DFT results

Crystal	Symmetry	Case	Theory	Remark	Result
α-Al2O3	R-3c	C on Al's site next to Ge on Al's site, charge +1, spin 1/2, about C3 symmetry, nucleus: Al with 6 O at 1.88 to 1.96 Å, 2.75 Å from the atom with the most spin	r2SCAN on HSE06 geometries	-	e²qQ/h of ²⁷Al 1.75 MHz; atomic spin population (Voronoi partitioning) 0.009 electrons
wurtzite AlN	P63mc, No. 186	zirconium-vacancy pair (ZrAl–VAl), charge 0, spin 1, about Cs symmetry, nucleus: Al with 4 N at 1.87 to 1.89 Å, 1.87 Å from the atom with the most spin, mean of 2 alike, the lower in isotropic coupling's size of 2 such	DD-PBE0 on HSE06 geometries	the sign means little, as η is near 1	e²qQ/h of ²⁷Al -3.06 MHz